DFT results

rhombohedral Zn7S4Se3 [R3m, #160], phosphorus dopant on a sulfur site (site 1 of 4), 8.33% P by HSE06 => calculated widest gap near the Fermi level 2.512 eV, calculated gap between filled and empty levels 0.000 eV
rhombohedral In2Ga2Al3N7 [R3m, #160] by GW (G₀W₀@r2SCAN) => calculated widest gap near the Fermi level 1.862 eV, calculated gap between filled and empty levels 1.862 eV
3R-AgInO2, antimony dopant on an indium site, 7.69% Sb by TASK => calculated widest gap near the Fermi level 1.032 eV, calculated gap between filled and empty levels 0.000 eV [measured: undoped AgInO2 (α, delafossite, R-3m): band gap 1.92 eV]
Sn2HfF8, sheet by HSE06 => calculated widest gap near the Fermi level 5.860 eV, calculated gap between filled and empty levels 5.860 eV
CuAu-ordered CuAlS2, cobalt dopant on a copper site, 1 in 16 by Hartree-Fock => calculated widest gap near the Fermi level 8.711 eV, calculated gap between filled and empty levels 8.711 eV [measured: undoped CuAlS2 (I-42d): band gap 3.45 eV]
rhombohedral BaZnCr2O8 [R-3, #148], neutral missing chromium atom, 36-atom cell by r²SCAN => calculated widest gap near the Fermi level 2.019 eV, calculated gap between filled and empty levels 2.019 eV
LiBaSb [P63/mmc] by DD-r2SCANH => calculated widest gap near the Fermi level 1.538 eV, calculated gap between filled and empty levels 1.538 eV
ScIn5N6 [P31m], As substituting for N (site 2 of 3), 1 in 18 by HSE06 => calculated widest gap near the Fermi level 1.224 eV, calculated gap between filled and empty levels 1.224 eV